Formula, Case, Functional, Remark, Reaction energy of the ligand's uptake [eV]
"fluorinated wz-ZnO(10-10), 11.9 F nm⁻²", "reaction Zn* + F* + HI(g) → ZnI* + HF(g) at a top Zn atom (originally bonded to 4 F and 1 O), surface unit cell of 1.34 nm²", RPBE//r2SCAN+rVV10, "not checked against measurements; the surface is metastable, as it has a lower form", -0.53
α-AlF3(01-12) with one added AlF3 unit, "reaction Al* + F* + H(Me2amd)(g) → Al(Me2amd)* + HF(g) (Me2amd = N,N'-dimethylacetamidinate) at the added Al atom (originally bonded to 5 F), 1.92 nm² cell", HSE06-D3(BJ)//r2SCAN+rVV10, not checked against measurements; a state may be metastable, -0.02
"fluorinated monoclinic HfO2(-111), with 18.3 F per nm²", "reaction Hf(NH3)* + NH3(g) → Hf(NH3)2* at a top Hf atom (originally bonded to already come out onto the surface, 6.3 Å from its site, and has 6 F), in a rebuilt form of the surface, 1.31 nm² cell", rev-vdW-DF2//r2SCAN+rVV10, "not checked against measurements; the surface has many rebuilt forms, and lower ones may exist; the surface is metastable, as it has a lower form", -1.48
HfF4(100) with one added HfF4 unit, "reaction Hf(hfac)2* + F* + Hhfac(g) → Hf(hfac)3* + HF(g) at the added Hf atom (originally bonded to 6 F), 1.52 nm² cell", r2SCAN+rVV10, not checked against measurements; a state may be metastable; crowded by its periodic images, 0.29
chlorinated m-HfO2(-111) with 9.2 Cl/nm², "reaction Hf(OCH3)* + Cl* + CH3OH(g) → Hf(OCH3)2* + HCl(g) at a top Hf atom (originally bonded to 4 O and 3 Cl), surface unit cell of 1.31 nm²", rev-vdW-DF2//r2SCAN+rVV10, not checked against measurements; includes the strain of a crowded layer; may include a rearrangement of the surface, -0.32
"fluorinated β-Ga2O3(010), with 11.6 F per nm²", "reaction Ga* + F* + SiCl4(g) → GaCl* + SiFCl3(g) at a top Ga atom (originally bonded to 3 F and 2 O), 1.37 nm² cell", ωB97M-V//r2SCAN+rVV10, "not checked against measurements; the surface is metastable, as it has a lower form", -0.91
fluorinated α-Al2O3(0001) with 15.3 F/nm², "reaction Al* + F* + H2O(g) → Al(OH)* + HF(g) at a top Al atom (originally bonded to 3 O and 3 F), surface unit cell of 1.37 nm²", RPBE//r2SCAN+rVV10, not checked against measurements, 0.41
adsorbate-free In2O3(111) (bixbyite), "reaction In* + H(Me2amd)(g) → In(Me2amd)* + H* (on O) (Me2amd = N,N'-dimethylacetamidinate) at a top In atom (originally bonded to 5 O), surface unit cell of 1.78 nm²", RPBE//r2SCAN+rVV10, not checked against measurements, -0.20